Computed values

monoclinic Sc6Sb5Se (C2/m) / DFT-r2SCAN / formation energy from the elements -1.2 eV per atom
rhombohedral Ti2Ta2NbC5 (10-110) surface (R3m) / PET-MAD / machine learning force field (MLFF) energy of nondissociative H2 adsorption at MLFF-relaxed geometries -0.07 eV
cubic MgPdIn (210) surface (F-43m) / r2SCAN+rVV10 / vacuum work function 4.1 eV
tetragonal RaMn2P2 (I4/mmm) / DFT-HSE06 / theoretical electronic band gap 1.1 eV
cubic SrTaO3 / DFT-r2SCAN / calculated density 8.02 g cm⁻³ / E_compound − E_competing phases 74 meV atom⁻¹ / E_coh per atom 6.78 eV per atom / N(E_F) 0.22 per eV per atom
cubic Pt6CuSn (Fm-3m) / DFT-r2SCAN / formation energy from the elements -0.2 eV per atom
tetragonal Ra3Ga2O6 (I4/mmm) / DFT-r2SCAN / bulk modulus K 96 GPa
triclinic BiAs2S4 (P1), point defect H_i / the study of a defect (r2SCAN+rVV10, against HSE06's band edges) / E_f(defect) at E_F = (E_V + E_C)/2 for the most favorable chemical potentials 0.62 eV
Cu2GaBS4 (I-4) / DFT-r2SCAN / calculated density 4.29 g cm⁻³ / E_compound − E_competing phases 9 meV atom⁻¹ / E_coh per atom 4.13 eV per atom
BaGa2Ge2O8 (C2/c) / DFT-HSE06 / theoretical electronic band gap 5.3 eV
monoclinic Zr8C3N4 (C2/m) / DFT-r2SCAN / elongation of the Wulff shape 1.03 / flatness of the Wulff polyhedron 1.003 / average surface energy of the equilibrium crystal shape 1.68 J/m² / 5 nm particle formation energy -1.284 eV per atom / sphericity of the Wulff shape 0.81
Sr2PtN2 (I4/mmm), (110) surface / DFT-r2SCAN / ionization potential 2.8 eV
orthorhombic RhPt2 (Immm), spin-restricted / DFT-r2SCAN / formation energy from the elements 0.0 eV per atom
tetragonal LaSbTe (P4/nmm) / r2SCAN+rVV10 / calculated density 6.91 g cm⁻³ / E_compound − E_competing phases 6 meV atom⁻¹ / E_coh per atom 4.64 eV per atom / N(E_F) 0.22 per eV per atom
3R-tantalum carbosulfide / r2SCAN+D4 / theoretical electronic band gap 0.0 eV
tetragonal Hf3Si2 (P4/mbm), Tl as a dilute alloying solute / DFT-r2SCAN / enthalpy of solution of Tl substituting for Si 1.58 eV / enthalpy of solution of Tl substituting for Si at the solubility limit 1.58 eV / misfit volume of substitutional thallium on the silicon sublattice 11.5 Å³ / binding energy between a vacancy and substitutional thallium on the silicon site 0.54 eV
U2GaAl3 (R-3m), (0001) surface / DFT-r2SCAN / vacuum work function 3.2 eV
orthorhombic Cs2GeTe4 (Pnma), neutral point defect V_Te / r2SCAN+rVV10 / change in total cell magnetization due to one vacancy 0.00 Bohr magnetons
Ca2Mg2P3 (C2/m) / r2SCAN+rVV10 / elongation of the Wulff shape 1.02 / flatness of the Wulff polyhedron 1.08 / surface area fraction of the dominant form on the equilibrium crystal shape 33 % / average surface energy of the equilibrium crystal shape 0.88 J/m² / 5 nm particle formation energy -0.980 eV per atom / sphericity of the Wulff shape 0.90
Mo2Ir2PtB5 (Imm2), (010) surface / RPBE / RPBE E_ads(N2, molecular) -0.66 eV
Hf2SiAs3 (P-4m2), (001) surface / r2SCAN+rVV10 / vacuum work function 5.4 eV
tetragonal La2InO2 (I4/mmm) / DFT-r2SCAN / calculated density 5.93 g cm⁻³ / E_compound − E_competing phases 20 meV atom⁻¹ / E_coh per atom 5.85 eV per atom
monoclinic Fe3Ir8 (103) surface (C2/m) / DFT-r2SCAN / vacuum work function 4.7 eV
rhombohedral Al5Ti3N8 (R-3m) / DFT-r2SCAN / formation energy from the elements -1.5 eV per atom